| compound | system | theory | remark | ¹⁷O C_Q [MHz] |
|---|---|---|---|---|
| amorphous InGaZnO4 | O atom (bonded to 1 In, 1 Ga and 2 Zn; 3.16 Å from the defect) at an O vacancy holding one H (charge -1; as H on metal; the missing O was bonded to 1 In and 2 Zn; nearest metals Zn at 1.9 Å, In at 2.2 Å, Zn at 2.4 Å, Ga at 3.0 Å and Zn at 3.5 Å) | HSE06 on r²SCAN geometries | such values missed their lab check; a learned potential made the glass; metals trap two of the electrons, and in HSE06 such forms are almost never as stable as charge +1 | -2.80 |